Simulation summary

Cu6Ni (space group #2) by r2SCAN+rVV10 => V/N 11.1 Å3/atom
Sn4AgAuNiCo (space group #8) by BEEF-vdW => V/N 20.7 Å3/atom
SnInTi4 (space group #187) by GGA-PBEsol => V/N 17.7 Å3/atom
RuPt5Ag4Cu4 (space group P1) by SevenNet-l3i5 (machine-learned potential) => V/N 15.2 Å3/atom
AuK2IBr4 (space group #12) by GGA-PBEsol => V/N 34.0 Å3/atom
ordered PbS0.2Se0.4Te0.4 (space group #71) by GGA-PBEsol => V/N 29.9 Å3/atom
HfCaSb2 (space group #166) by PET-OMat-S (machine-learned potential) => V/N 28.1 Å3/atom
ordered Cd0.5Mg0.375Zn0.125O (space group #1) by GGA-PBEsol => V/N 13.8 Å3/atom
Cd2PbSTe2 (space group #156) by r²SCAN => V/N 35.5 Å3/atom
Bi3SbSe2Te4 (space group #6) by r2SCAN+D3(BJ) => V/N 32.5 Å3/atom
TiTaHf2O8 (space group #21) by HSE => V/N 13.3 Å3/atom
ZrTaCo4 (space group F-43m) by BEEF-vdW => V/N 13.3 Å3/atom
ZnAgSc4 (space group #123) by r2SCAN+SOC => V/N 21.4 Å3/atom
PtPdTe3Se (space group P3m1) by r2SCAN+D3(BJ) => V/N 23.3 Å3/atom
ordered CdS0.25Se0.5Te0.25 (space group #121) by Stillinger-Weber (force field) => V/N 28.4 Å3/atom
Ti3Si2 (space group #127) by SG4 => V/N 14.8 Å3/atom